Computed values

Formula; Case; Functional; Remark; Result
amorphous Ta2O5 with 4.7 OH per nm²; "reaction [C6H5N]H* + Hf(NMe2)4 → [C6H5N]Hf(NMe2)3* + HNMe2 (Hf(NMe2)4 = tetrakis(dimethylamido)hafnium) at a full inhibitor layer of aniline (bound by aniline + OH* → C6H6N* + H2O; 3.9 per nm²), less one molecule per cell,, 1.27 nm² cell"; r²SCAN+rVV10; "not checked against measurements; one patch of a glass that a learned potential made; the slab has a lower form"; "adsorbed-product state energy with respect to the isolated reactants -0.59 eV; overall energy change of reaction from isolated reactants to isolated products -0.27 eV"
(10-14) MgCl2 surface; reaction Mg* + pyridine(g) → Mg(py)* (py = pyridine) at a top Mg atom (originally bonded to 5 Cl), 1.56 nm² supercell; ωB97M-V//r²SCAN+rVV10; not checked against measurements; reaction energy of the ligand's uptake -1.30 eV
P replacing Al at the coincidence heterointerface of NiAl(110) and the Si-terminated (111) face of 3C-SiC; 1 solute per 1.16 nm², 10:14 surface unit cell match, twist angle 10.9°, SiC strain 1.4% and -0.6%; RPBE; "the same calculation in r2SCAN missed its lab check; an idealized interface, with no sites tried inside the SiC"; Rice-Wang change in work of separation per solute atom, solute on the NiAl fracture surface (negative if embrittling) 0.00 eV
hydroxylated (-111) surface of monoclinic HfO2 with 2.3 terminal OH/nm² and 2.3 bridging OH/nm²; band of the bend of OH bonded to Hf (one mode per cell) at the reacting site before the step OH* + aniline → NHPh* + H2O, 1.3 nm² surface cell; DFT (PBEsol); not checked against measurements; IR band intensity per simulation cell (electric field along the surface normal) 18 km/mol